Simulation summary

Compound & System & Theory & Remark & Result \\
\hline
boron nitride & B knock-on, hexagonal BN structure, atom with 3 N neighbours, 192 atoms at 0 K, lattice from r2SCAN+rVV10, recoil direction [-0.54 -0.46 1 0.4] (43° from a bond), passing 0.8 Å from the B atom 5.0 Å along the path & r2SCAN molecular dynamics & not checked against measurements; run without spin, though a magnetic state lies lower & E_stored (relaxed defects, E_PKA = 32.6 eV) 14.42 eV \\
IGZO & O knock-on, layered, Ga/Zn-ordered, axes b < a < c, PKA bonded to 1 Ga and 3 In, 182-atom supercell, 0 K, recoil ~3° off [001], 56° from the closest bond direction, impact parameter 1.7 Å to the O atom 4.5 Å ahead, single trajectory, recoil energy 15.7 eV & PBEsol on r2SCAN geometries & not checked against measurements & stored defect energy after relaxation 4.67 eV \\